Calculated properties

Crystal, Functional, Free energy of segregation to grain boundaries [eV], Segregation energy at the deepest site [eV], Volume added per dissolved atom [Å³]
Ti in W at 800 K, r2SCAN, -0.013, -0.035, -0.501
Ag alloyed with Sr (T = 800 K), r2SCAN, -0.822, -1.094, 18.177